Within DFT-PBEsol, the (001) surface of CoAl12 [Im-3] (11.1 Å film) (remark: doubtful: the k-mesh, or the interpolation on it, may be too coarse) is found to have a D(E) averaged from about 0.2 eV below to about 0.2 eV above E$_F$ of 0.396 states/eV per atom.
Bi$_4$AuPd$_2$(10-11) [R-3m] (7.8-Å-thick slab) was studied in HISS, where its D(E) averaged from about 0.2 eV below to about 0.2 eV above E$_F$ equals 0.232 states/eV per atom.
The (100) surface of SrAu4ZnIn [I-4m2] (10.6 Å film) was studied in DFT-r2SCAN (remark: doubtful), where its D(E) averaged from about 0.2 eV below to about 0.2 eV above E$_F$ equals 0.270 states/eV per atom.
Within r²SCAN+SOC, the (010) surface of Mg2La3Au3Sn [Amm2] (6.5 Å film) is found to have a D(E) averaged from about 0.2 eV below to about 0.2 eV above E$_F$ of 0.900 states/eV per atom.